Calculated properties

crystal; symmetry; theory; result
tetragonal Ti5Ir4Zn; P4/mmm; DFT (r2SCAN); "shortest Ti–Ir distance 2.68 Å; shortest Ti–Zn distance 2.71 Å"
monoclinic Rb3UPu2S6; C2/m; r2SCAN+rVV10; "shortest U–S distance 2.80 Å; shortest Pu–S distance 2.83 Å; shortest Rb–S distance 3.32 Å"
monoclinic C6H17Ag2N3O5S2; P21; r2SCAN+rVV10; "shortest O–H distance 0.98 Å; shortest N–H distance 1.02 Å; shortest C–H distance 1.09 Å; shortest C–O distance 1.25 Å; shortest C–S distance 1.83 Å; shortest Ag–N distance 2.32 Å"
K4Np3VTe8; R-3m; r2SCAN+rVV10; "shortest V–Te distance 2.97 Å; shortest Np–Te distance 3.12 Å; shortest K–Te distance 3.44 Å"
Ti2FeNiPt2Al2; P-4m2; DFT (r2SCAN); "shortest Ni–Al distance 2.62 Å; shortest Pt–Al distance 2.62 Å; shortest Ti–Fe distance 2.62 Å; shortest Ti–Pt distance 2.62 Å"
hexagonal Ba3EuRu2O9; P63/mmc; DFT (r2SCAN); "shortest Ru–O distance 1.91 Å; shortest Eu–O distance 2.27 Å; shortest Ba–O distance 2.85 Å"
tetragonal Rb5PdO2I; P4/mmm; r2SCAN+rVV10; "shortest Pd–O distance 2.07 Å; shortest Rb–O distance 2.66 Å; shortest Rb–I distance 3.92 Å"
monoclinic Ba3Ce2UP6; C2/m; r2SCAN+rVV10; "shortest U–P distance 2.78 Å; shortest Ce–P distance 2.92 Å; shortest Ba–P distance 3.23 Å"
orthorhombic LaY3Al2; Pmc21; DFT (r2SCAN); "shortest Y–Al distance 3.06 Å; shortest La–Al distance 3.24 Å"
cubic CuSnBi; F-43m; DFT (r2SCAN); "shortest Cu–Bi distance 2.87 Å; shortest Cu–Sn distance 2.87 Å"
orthorhombic Yb3Rh3Ga8; Immm; DFT (r2SCAN); "shortest Rh–Ga distance 2.52 Å; shortest Yb–Ga distance 3.00 Å; shortest Yb–Rh distance 3.00 Å"
orthorhombic PtCu2AuZn4; Pmm2; DFT (r2SCAN); "shortest Cu–Zn distance 2.62 Å; shortest Pt–Zn distance 2.64 Å; shortest Au–Zn distance 2.67 Å"
orthorhombic Zr2NiN; Cmcm; DFT (r2SCAN); "shortest Zr–N distance 2.25 Å; distance between nearest nickel atoms 2.56 Å"
Sr5In4Ga; P4/mmm; DFT (r2SCAN); "shortest Sr–Ga distance 3.40 Å; shortest Sr–In distance 3.50 Å"
tetragonal Y3Mo2N6; I4/mmm; DFT (r2SCAN); "shortest Mo–N distance 1.94 Å; shortest Y–N distance 2.23 Å"
CoCuSn6; R-3; DFT (r2SCAN); "shortest Co–Sn distance 2.50 Å; shortest Cu–Sn distance 2.65 Å"